Calculated properties

1. amorphous SiO<sub>2</sub> with 4.1 OH/nm², reaction O-H* + ZnEt2 → O-ZnEt* + C2H6 (ZnEt2 = diethylzinc) at a full inhibitor layer of (dimethylamino)trimethylsilane (bound by SiMe3(NMe2) + H* → SiC3H9* + C2H7N; 2.8 per nm²), less one molecule per cell,, 1.45 nm² supercell: r2SCAN+rVV10 (remark: one patch of a glass that a learned potential made; the slab has a lower form) H–C distance of the forming or breaking bond in the activated complex 1.44 angstrom, Zn–O distance of the forming or breaking bond in the activated complex 2.12 angstrom, O–H distance of the forming or breaking bond in the activated complex 1.23 angstrom, Zn–C distance of the forming or breaking bond in the activated complex 2.12 angstrom